First-principles data

## MoP (molybdenum monophosphide) (P3m1), Y_{Mo}, 1-in-18 replacement
PET-MAD-S 1.6 (machine-learned potential) results
substitution energy E_sub: 0.03 eV

## ZrHf2Se3S3 (Cm)
r²SCAN+D3(BJ) results
ΔH_f: -1.73 eV atom⁻¹

## Ba6Sr5Mg (C2/m)
GGA-PBEsol results
remark: doubtful: it relaxed to a cell whose proportions differ from the given one's by over 8%
atomic volume: 52.5 Å³ per atom

## MgYAuAg, (110) slab, around 7 angstroms thick, outermost silver swapped out for copper
r²SCAN results
density of states within about 0.2 eV of the Fermi energy: 0.592 states/eV per atom

## purple gold (AuAl2)
r²SCAN+D3(BJ)-ATM results
density of states within about 0.4 eV of the Fermi energy: 0.288 states/eV per atom

## AlTiNbO6 (Cc), Ge_{Al}, 1-in-4 replacement
HSE results
substitution energy E_sub: 4.22 eV

## gittinsite (CaZrSi2O7), Bi_{Si}, 1-in-6 replacement
HSE results
computed largest energy gap near the Fermi level: 3.108 eV
computed energy separation between the highest filled and lowest empty states: 1.510 eV
net spin magnetization integrated over the cell: 1 Bohr magnetons
largest local spin magnetic moment μ_spin: 0.281 Bohr magnetons

## Ba2HgPSb (P-1), neutral P vacancy, 30-atom cell, from the pure elements
r²SCAN+D4 results
formation energy: 1.75 eV

## MgMnPd6 (I4mm), (100) facet, 5.8-Å-thick slab
GGA-PBEsol results
electron work function: 4.72 eV

## AgZnVO4 (I-4), (100) surface, 10.1 Å film
HSE results
computed bandgap energy: 3.85 eV

## BaSrCuAsO (Pm)
r²SCAN results
ΔH_f: -1.60 eV atom⁻¹

## tetragonal pentamolybdenum trisilicide (I4/mcm), vanadium incorporated on the Mo sublattice (6-fold site), with 5% vanadium
HSE results
density of states within about 0.4 eV of the Fermi energy: 0.461 states/eV per atom